Computed values

crystal & space group & system & method & result \\
\hline
GaAl3N4 & Cm & -1.5% biaxial strain in the (001) plane & GGA-PBEsol & lattice constant a 11.28 Å; lattice constant b 3.083 Å; lattice constant c 5.441 Å; density 4.093 g/cm³; mean distance to the nearest neighbour 1.884 Å; shortest distance from N to its first shell of neighbours 1.872 Å \\
Zr2Pt3S2Se8 & P-3m1 & +2.4% uniaxial strain along [11-20] & PBE+D3(BJ) & lattice constant a 3.722 Å; lattice constant c 26.68 Å; density 7.482 g/cm³; mean distance to the nearest neighbour 2.547 Å; shortest distance from Pt to its first shell of neighbours 2.504 Å; longest distance from Pt to its first shell of neighbours 2.529 Å \\